Relaxed structures from a DFT study of the reaction GaCH3(g) + H* → GaH(CH3)* (insertion in a surface bond) at a surface N atom on H-covered InN(000-1)

They can include metastable forms and reference structures, such as a clean host or a free molecule. Learned potentials proposed many of the starting structures, and made any amorphous part.

A slab (CGaH30In48N51), relaxed in r2SCAN+rVV10 with the first 45 atoms held:
131
Lattice="12.2549 0 0 -6.1275 10.6131 0 0 0 27.5" pbc="T T F"
H 3.659 0.852 6
H 9.687 2.743 6
H -1.092 3.481 6
H -2.468 4.389 6
H 3.56 6.281 6
H 5.036 7.019 6
H 3.659 7.927 6
H -2.567 9.818 6
H -1.092 10.556 6
N 4.085 0 6.337
N -2.042 3.538 6.337
N 4.085 7.075 6.337
H 10.213 0 6.707
H 1.021 1.769 6.707
H 7.149 1.769 6.707
H 4.085 3.538 6.707
H 1.021 5.307 6.707
H 7.149 5.307 6.707
H -2.043 7.075 6.707
H -5.106 8.844 6.707
H 1.021 8.844 6.707
In 4.085 0 8.457
In 10.213 0 8.457
In 1.021 1.769 8.457
In 7.149 1.769 8.457
In -2.042 3.538 8.457
In 4.085 3.538 8.457
In 1.021 5.307 8.457
In 7.149 5.307 8.457
In -2.043 7.075 8.457
In 4.085 7.075 8.457
In -5.106 8.844 8.457
In 1.021 8.844 8.457
N 2.042 0 9.145
N 8.17 0 9.145
N -1.021 1.769 9.145
N 5.106 1.769 9.145
N 2.042 3.538 9.145
N 8.17 3.538 9.145
N -1.021 5.307 9.145
N 5.106 5.307 9.145
N -4.085 7.075 9.145
N 2.042 7.075 9.145
N -1.021 8.844 9.145
N 5.106 8.844 9.145
In 2.046 0 11.304
In 8.17 0 11.29
In -1.026 1.776 11.307
In 5.105 1.766 11.304
In 2.043 3.538 11.289
In 8.179 3.539 11.308
In -1.025 5.299 11.308
In 5.103 5.314 11.308
In -4.085 7.075 11.29
In 2.051 7.075 11.307
In -1.023 8.848 11.303
In 5.102 8.837 11.307
N 4.085 0 12.014
N 10.213 0 12
N 1.021 1.768 12.001
N 7.148 1.77 12.003
N -2.042 3.538 12.03
N 4.086 3.537 12.003
N 1.021 5.307 12.001
N 7.149 5.306 12.003
N -2.041 7.077 12.002
N 4.085 7.075 12.029
N -5.106 8.845 12.002
N 1.02 8.844 12.002
In 4.083 0.003 14.164
In 10.226 0 14.152
In 1.014 1.765 14.151
In 7.152 1.778 14.154
In -2.042 3.539 14.195
In 4.092 3.543 14.153
In 1.016 5.317 14.153
In 7.144 5.295 14.156
In -2.036 7.073 14.151
In 4.085 7.074 14.193
In 1.023 8.836 14.151
In 7.141 8.847 14.152
N 2.04 0.001 14.872
N -1.014 1.759 14.879
N 5.108 1.77 14.87
N 2.042 3.537 14.869
N 8.16 3.538 14.882
N -1.015 5.321 14.877
N 5.113 5.295 14.879
N -4.084 7.075 14.87
N 2.029 7.076 14.878
N -1.021 8.847 14.874
N 5.112 8.853 14.875
N 2.045 10.612 14.865
In 8.18 -0.001 16.997
In 5.111 1.748 17.014
In 11.194 1.835 17.046
In 2.041 3.538 17
In -1.056 5.238 17.044
In 5.07 5.376 17.048
In 2.123 7.069 17.046
In 8.167 7.07 17.001
In 5.06 8.772 17.044
In -1.037 8.877 17.013
In -4.05 10.597 17.018
In 8.258 3.54 17.055
N 4.09 0.014 17.749
N 1.025 1.757 17.674
N 7.161 1.772 17.652
N -2.032 3.54 17.746
N 4.089 3.535 17.664
N 1.02 5.308 17.675
N 7.148 5.3 17.676
N -2.037 7.08 17.676
N 4.084 7.072 17.744
N 1.019 8.839 17.664
N 7.138 8.84 17.665
N 4.095 10.611 17.673
H 7.101 1.727 18.673
H 1.028 1.767 18.696
H 4.097 3.507 18.686
H 1.029 5.292 18.697
H 7.154 5.317 18.698
H -2.051 7.077 18.698
H -5.1 8.837 18.686
H 1.017 8.873 18.685
H 4.072 10.61 18.694
Ga 4.378 0.23 19.713
H -3.345 8.822 20.063
H -4.25 10.345 20.231
C -3.321 9.826 20.507
H -3.301 9.727 21.594

A slab (CGaH30In48N51), relaxed in r2SCAN+rVV10 with the first 45 atoms held:
131
Lattice="12.2549 0 0 -6.1275 10.6131 0 0 0 27.5" pbc="T T F"
H 3.659 0.852 6
H 9.687 2.743 6
H -1.092 3.481 6
H -2.468 4.389 6
H 3.56 6.281 6
H 5.036 7.019 6
H 3.659 7.927 6
H -2.567 9.818 6
H -1.092 10.556 6
N 4.085 0 6.337
N -2.042 3.538 6.337
N 4.085 7.075 6.337
H 10.213 0 6.707
H 1.021 1.769 6.707
H 7.149 1.769 6.707
H 4.085 3.538 6.707
H 1.021 5.307 6.707
H 7.149 5.307 6.707
H -2.043 7.075 6.707
H -5.106 8.844 6.707
H 1.021 8.844 6.707
In 4.085 0 8.457
In 10.213 0 8.457
In 1.021 1.769 8.457
In 7.149 1.769 8.457
In -2.042 3.538 8.457
In 4.085 3.538 8.457
In 1.021 5.307 8.457
In 7.149 5.307 8.457
In -2.043 7.075 8.457
In 4.085 7.075 8.457
In -5.106 8.844 8.457
In 1.021 8.844 8.457
N 2.042 0 9.145
N 8.17 0 9.145
N -1.021 1.769 9.145
N 5.106 1.769 9.145
N 2.042 3.538 9.145
N 8.17 3.538 9.145
N -1.021 5.307 9.145
N 5.106 5.307 9.145
N -4.085 7.075 9.145
N 2.042 7.075 9.145
N -1.021 8.844 9.145
N 5.106 8.844 9.145
In 2.051 0.001 11.308
In 8.17 0 11.289
In -1.025 1.777 11.307
In 5.103 1.762 11.307
In 2.042 3.538 11.29
In 8.178 3.537 11.308
In -1.026 5.299 11.308
In 5.104 5.31 11.303
In -4.084 7.076 11.29
In 2.046 7.075 11.304
In 5.105 8.841 11.304
In -1.026 8.851 11.308
N 4.086 0 12.029
N 10.213 0 12
N 1.021 1.768 12
N 7.149 1.769 12.001
N -2.043 3.538 12.03
N 4.086 3.539 12.002
N 1.021 5.308 12.003
N 7.147 5.306 12.002
N -2.042 7.075 12.002
N 4.085 7.076 12.014
N -5.106 8.845 12.001
N 1.021 8.843 12.002
In 4.087 0 14.193
In 10.22 0.005 14.151
In 1.015 1.758 14.153
In 7.143 1.779 14.153
In -2.043 3.538 14.195
In 4.091 3.532 14.152
In 1.012 5.308 14.155
In 7.148 5.3 14.151
In -2.03 7.073 14.156
In 4.084 7.08 14.164
In 1.014 8.84 14.153
In -5.105 8.853 14.152
N 2.032 0 14.876
N 8.171 0.001 14.868
N 5.113 1.78 14.878
N 11.239 1.758 14.879
N 2.043 3.535 14.866
N 8.155 3.54 14.877
N -1.016 5.315 14.882
N 5.105 5.308 14.874
N -4.085 7.074 14.869
N 2.042 7.075 14.87
N -1.014 8.833 14.878
N 5.108 8.848 14.871
In 2.128 0.003 17.045
In 8.17 0.001 16.998
In 5.071 1.694 17.046
In -1.06 1.837 17.047
In 2.038 3.529 16.999
In 8.246 3.534 17.045
In 5.084 5.334 17.012
In -4.079 7.076 17
In 2.06 7.059 17.015
In 5.102 8.808 17.019
In -1.063 8.909 17.047
In -1.068 5.231 17.055
N 1.017 1.759 17.673
N 7.148 1.771 17.675
N 4.09 3.535 17.662
N 10.204 3.53 17.745
N 1.011 5.297 17.654
N 7.141 5.305 17.675
N -2.037 7.072 17.676
N 4.074 7.078 17.747
N 1.022 8.838 17.664
N -5.098 8.85 17.664
N -2.039 10.611 17.743
N 4.092 10.604 17.673
H 1.029 1.778 18.695
H 7.158 1.754 18.696
H 4.061 3.56 18.684
H 1.082 5.324 18.675
H 7.149 5.316 18.697
H -2.055 7.077 18.697
H 1.039 8.823 18.687
H 7.149 8.836 18.686
H 4.081 10.607 18.695
Ga 3.763 6.897 19.711
H 6.274 7.382 20.14
H 5.367 8.912 20.153
C 5.362 7.872 20.508
H 5.391 7.884 21.598
